Calculated properties

## manganese phosphorus triselenide (space group R-3), nanosheet, 2-layer
rev-vdW-DF2 results
remark: not the ground state
⟨d_NN⟩: 2.323 Å
thickness between the outermost atoms: 9.918 Å
mean spacing of neighbouring layers: 6.558 Å

## Ba₃Al₂Si₂ (space group Immm), (010) slab, 7.7 Å thick layer
DFT (PBE) results
⟨d_NN⟩: 2.924 Å
slab thickness between the outermost nuclei: 5.473 Å
minimum atomic pair distance r_min: 2.512 Å

## face-centered cubic actinium, (110) slab, 5.9 Å thick layer
r2SCAN meta-GGA results
⟨d_NN⟩: 3.880 Å
slab thickness between the outermost nuclei: 3.830 Å
minimum atomic pair distance r_min: 3.830 Å

## CoNiAsI (space group P3m1), nanosheet, 2-layer
rev-vdW-DF2 results
⟨d_NN⟩: 2.334 Å
thickness between the outermost atoms: 10.02 Å
mean spacing of neighbouring layers: 6.570 Å

## lanthanum rhodate (space group Pnma), (001) slab, 8.1 Å thick layer
DFT (PBEsol) results
⟨d_NN⟩: 2.076 Å
slab thickness between the outermost nuclei: 7.136 Å
minimum atomic pair distance r_min: 1.973 Å

## CoNiGe₂Si₂ (space group R3m), (11-20) slab, 5.8 Å thick layer
DFT (PBEsol) results
⟨d_NN⟩: 2.336 Å
slab thickness between the outermost nuclei: 4.143 Å
minimum atomic pair distance r_min: 2.296 Å

## pyrite-type palladium diselenide, (001) slab, 12.5 Å thick layer
DFT (PBE) results
⟨d_NN⟩: 2.479 Å
slab thickness between the outermost nuclei: 11.08 Å
minimum atomic pair distance r_min: 2.407 Å

## PtCuAl3 (space group P3m1), (11-20) surface, 6.3 Å film
DFT (PBEsol) results
⟨d_NN⟩: 2.484 Å
slab thickness between the outermost nuclei: 4.376 Å
minimum atomic pair distance r_min: 2.453 Å

## YInB2N4 (space group Cm), (010) surface, 5.8 Å film
DFT (PBE) results
⟨d_NN⟩: 1.628 Å
slab thickness between the outermost nuclei: 5.508 Å
minimum atomic pair distance r_min: 1.312 Å

## SiWN₂ (space group P3m1), (11-20) slab, 5.8 Å thick layer
DFT (PBE) results
⟨d_NN⟩: 1.842 Å
slab thickness between the outermost nuclei: 4.938 Å
minimum atomic pair distance r_min: 1.733 Å

## Mg2PBr (space group R3m), (11-20) surface, 16.9 Å film
DFT (PBE) results
⟨d_NN⟩: 2.487 Å
slab thickness between the outermost nuclei: 15.61 Å
minimum atomic pair distance r_min: 2.373 Å

## ZrSiC₂ (space group R3m), (11-20) slab, 6.6 Å thick layer
r2SCAN meta-GGA results
⟨d_NN⟩: 1.923 Å
slab thickness between the outermost nuclei: 5.336 Å
minimum atomic pair distance r_min: 1.815 Å

## FePtNi (space group P3m1), (11-20) slab, 4.0 Å thick layer
DFT (PBE) results
⟨d_NN⟩: 2.443 Å
slab thickness between the outermost nuclei: 2.697 Å
minimum atomic pair distance r_min: 2.295 Å

## NbSe2 (space group P63/mmc), sheet, 2 layers
PBE+D3(BJ) results
⟨d_NN⟩: 2.596 Å
thickness between the outermost atoms: 9.460 Å
mean spacing of neighbouring layers: 6.089 Å

## HfVO₄ (space group Cmmm), (010) slab, 13.3 Å thick layer
DFT (PBE) results
⟨d_NN⟩: 1.940 Å
slab thickness between the outermost nuclei: 12.50 Å
minimum atomic pair distance r_min: 1.829 Å

## AlGaMgO₄ (space group R3m), (11-20) slab, 4.7 Å thick layer
DFT (PBEsol) results
⟨d_NN⟩: 1.828 Å
slab thickness between the outermost nuclei: 4.654 Å
minimum atomic pair distance r_min: 1.725 Å

## vanadium mononitride (space group P6₃mc), (11-20) slab, 7.4 Å thick layer
DFT (PBEsol) results
⟨d_NN⟩: 1.850 Å
slab thickness between the outermost nuclei: 6.099 Å
minimum atomic pair distance r_min: 1.816 Å

## Ba₂Bi₂O₂Se₃ (space group C2/m), (010) slab, 6.2 Å thick layer
DFT (PBEsol) results
⟨d_NN⟩: 2.440 Å
slab thickness between the outermost nuclei: 4.652 Å
minimum atomic pair distance r_min: 2.043 Å

## AlGa₅P₆ (space group Cm), (010) slab, 11.7 Å thick layer
DFT (PBE) results
⟨d_NN⟩: 2.361 Å
slab thickness between the outermost nuclei: 10.14 Å
minimum atomic pair distance r_min: 2.341 Å

## NaY₂ScS₄ (space group C2/m), (010) slab, 5.8 Å thick layer
DFT (PBE) results
⟨d_NN⟩: 2.625 Å
slab thickness between the outermost nuclei: 4.118 Å
minimum atomic pair distance r_min: 2.478 Å

## ordered Sc₀.₇₅Al₀.₂₅N (space group R-3m), (11-20) slab, 7.8 Å thick layer
DFT (PBE) results
⟨d_NN⟩: 2.079 Å
slab thickness between the outermost nuclei: 6.243 Å
minimum atomic pair distance r_min: 1.943 Å

## ordered Nb₀.₅Ta₀.₅C (space group P4/mmm), (110) slab, 6.7 Å thick layer
DFT (PBE) results
⟨d_NN⟩: 2.164 Å
slab thickness between the outermost nuclei: 4.652 Å
minimum atomic pair distance r_min: 2.086 Å

## ordered Cd₀.₅Zn₀.₅Te, (11-20) slab, ~9 Å thick ({110} of the parent cubic lattice), outermost Te replaced by S
DFT (PBEsol) results
⟨d_NN⟩: 2.508 Å
thickness between the outermost atoms: 6.708 Å
minimum distance d_min from a substitution site to any atom in the rest of the slab: 2.279 Å

## zinc(II) selenide, (110) slab, 12.2 Å thick layer
DFT (PBE) results
⟨d_NN⟩: 2.441 Å
slab thickness between the outermost nuclei: 10.48 Å
minimum atomic pair distance r_min: 2.413 Å